Computed values

Formula  Space group  System  Functional  Remark  E_surf [J m⁻²]
Ca3ZnO4  Cm  (100) surface  DFT-r2SCAN  -  0.8
Cr5B3  I4/mcm  (112) surface, no spin  DFT-r2SCAN  -  3.5
trigonal ordered WTe₀.₅S₁.₅  P3m1  (112̄0) facet  r²SCAN+rVV10  -  1.8
Hg2GeTe4  I-4  (001) surface  r²SCAN+D4  may be polar  0.5
triclinic SrMgV(PO₄)₂  P1̄  (011̄) facet  r²SCAN+U  -  0.7
tetragonal RbAg₂AsS₄  I4̄2m  (001) facet  r²SCAN+rVV10  -  0.3
hexagonal ZnS  P6₂22  (101̄2) facet  r²SCAN+rVV10  -  0.6
tetragonal Ga₄SiSb₂Te  I4̄2m  (112) facet  r²SCAN+rVV10  may be polar  0.8
Ti3Nb2Mo  P21/m  (013) surface  DFT-r2SCAN  -  2.2
tetragonal Fe₄Ge  I4/m  (110) facet  DFT-r2SCAN  -  1.8
Tb2Ni2Zn  Immm  (013) surface, no spin  DFT-r2SCAN  -  1.3
monoclinic Cs₃Nd(PO₄)₂  P2₁/m  (001) facet  DFT-r2SCAN  -  0.4